Computed values

HSE06 hybrid DFT predicts that a Si vacancy near the SiO2/4H-SiC interface on the polar faces (model 3) (depth 5.8 Å in 4H-SiC from interface 1, Si-face (0001) 4H-SiC/SiO2, 4-fold C-coordinated site) (remark: one site in one model; this method missed its lab check) has a -1/-2 CTL referenced to the 4H-SiC VBM of 2.50 eV, an E_CBM − ε(-1/-2) in 4H-SiC of 0.64 eV, a thermodynamic transition level ε(-1/-2) relative to the valence band maximum of amorphous SiO2 of 4.94 eV, a trap level (-1/-2) below E_C of a-SiO2 of 2.53 eV, a -2/-3 CTL referenced to the 4H-SiC VBM of 2.91 eV and an E_CBM − ε(-2/-3) in 4H-SiC of 0.23 eV.